formula & symmetry & system & functional & remark & result \\
\hline
anti-Th3P4-type La4Sb3 & - & neutral lanthanum-site vacancy (VLa), 28-atom simulation cell & DFT-r2SCAN & doubtful & density of states within about 0.4 eV of the Fermi energy 0.836 states/eV per atom \\
HfNbCN & R3m & neutral interstitial oxygen atom (O_{i}), 28-atom simulation cell & SCAN & - & density of states within about 0.4 eV of the Fermi energy 0.286 states/eV per atom \\
NbAl12 & Im-3 & neutral interstitial boron atom (B_{i}), 26-atom simulation cell & DFT-PBE & - & density of states within about 0.4 eV of the Fermi energy 0.384 states/eV per atom \\
Ag4Al & R-3m & indium replacing silver (InAg) (next to 9 Ag and 3 Al), 3.57% In doping & r²SCAN+D3(BJ) & - & density of states within about 0.4 eV of the Fermi energy 0.273 states/eV per atom \\
rock-salt hafnium(IV) carbide & - & - & DFT-PBE & - & density of states within about 0.4 eV of the Fermi energy 0.145 states/eV per atom \\
gadolinium hexaboride & Pm-3m & neutral boron-site vacancy (VB), 28-atom simulation cell & DFT-PBEsol & - & density of states within about 0.4 eV of the Fermi energy 0.424 states/eV per atom; spin polarisation of the electronic states near the Fermi level -64.72 %; net μ_spin per cell 27.22 μ_B; maximum site-projected spin moment 6.657 μ_B \\
Mn2FeSSe2 & P3m1 & neutral Se vacancy (next to 3 Fe and 3 Mn), 24-atom cell & DFT-PBEsol & - & density of states within about 0.4 eV of the Fermi energy 0.796 states/eV per atom; spin polarisation of the electronic states near the Fermi level -16.68 %; net μ_spin per cell 38.52 μ_B; maximum site-projected spin moment 3.828 μ_B \\
A15 Ta3Au & Pm-3n & - & DFT-PBEsol & doubtful & density of states within about 0.4 eV of the Fermi energy 1.082 states/eV per atom \\
Fe3CoB4 & Amm2 & neutral boron-site vacancy (VB) (site 1 of 3), 24-atom simulation cell & DFT-PBEsol & - & density of states within about 0.4 eV of the Fermi energy 0.732 states/eV per atom; spin polarisation of the electronic states near the Fermi level -43.65 %; net μ_spin per cell 11.67 μ_B; maximum site-projected spin moment 1.908 μ_B \\
CoNi3Si8 & Pmmm & - & DFT (LDA) & - & density of states within about 0.4 eV of the Fermi energy 0.196 states/eV per atom \\
CaMg14Nb & P-6m2 & neutral magnesium-site vacancy (VMg) (next to 2 Ca and 10 Mg), 48-atom simulation cell & DFT-PBEsol & - & density of states within about 0.4 eV of the Fermi energy 0.587 states/eV per atom \\
HfZrCN & R3m & neutral interstitial carbon (C_{i}), 28-atom simulation cell & SCAN & - & density of states within about 0.4 eV of the Fermi energy 0.224 states/eV per atom \\
SrLaCuO4 & I4mm & nitrogen replacing oxygen (NO) (next to 1 Cu and 1 La), 12.5% N doping & DFT-PBEsol & - & density of states within about 0.4 eV of the Fermi energy 0.351 states/eV per atom \\
ordered Hf0.5Zr0.5N & P4/mmm & neutral hafnium-site vacancy (VHf), biaxially strained by +1% in the (001) plane, cell of 32 atoms & r²SCAN+rVV10 & - & density of states within about 0.4 eV of the Fermi energy 0.289 states/eV per atom \\
Ge11C & P3m1 & - & GFN1-xTB (tight binding) & - & density of states within about 0.4 eV of the Fermi energy 0.154 states/eV per atom \\
ordered HfVGe0.5Si0.5 & P4mm & neutral interstitial vanadium, 24-atom simulation cell & DFT-r2SCAN & - & density of states within about 0.4 eV of the Fermi energy 0.483 states/eV per atom \\